First-principles data

Q: What does WC give for ZrPdAg (I4mm)?
A: The density of states within about 0.2 eV of the Fermi level is 0.471 states/eV per atom and the mean Fermi velocity is 4.519 10⁵ m/s.

Q: What does PBEsol+SOC give for VP<sub>2</sub>S<sub>6</sub> (R3)?
A: The density of states within about 0.2 eV of the Fermi level is 0.563 states/eV per atom, the largest spin moment on one atom is 1.167 μB and the largest orbital moment on one atom, in size is 0.056 μB.